Computed values

* LaY2ScP4 [No. 74], (001) biaxial strain, ε = -0.75%: DFT (r2SCAN) lattice parameter a 8.019 angstrom, b-axis length 11.33 angstrom, length of lattice vector c 8.119 angstrom, theoretical density 4.373 g/cm3, ⟨dNN⟩ 2.811 angstrom, d_min(Sc–first shell) 2.833 angstrom
* NaCaIrH6 [No. 131]: MACE-MPA-0 (machine-learned potential) V/N 10.6 Å3/atom
* SbN9 [No. 148]: rev-vdW-DF2 computed lowest direct bandgap 2.636 eV
* In2O2Te [No. 139]: HSE12 V/N 17.4 Å3/atom